Simulation summary

compound  space group  system  theory  result
TaRhAl2  P4/mmm  -  PBEsol+DMFT  maximum long-time d-shell magnetic moment in the paramagnetic phase 0.028 μB; max. instantaneous d moment 1.109 μB
Cr2Ga  I4/mmm, tetragonal  -  TPSS  theoretical energy gap 0.0 eV
NbNi2Sn  -  (110)-cut slab, approximately 11 Å thick, with Al on the outermost Sn sites  BEEF-vdW  DOS within ~0.2 eV of E_F 0.706 states/eV per atom
Nb4W2C5  C2, monoclinic  selenium atom occupying a carbon lattice site (site 4 of 5), 1 of 15 replaced  DFT (r2SCAN)  DOS within ~0.4 eV of E_F 0.406 states/eV per atom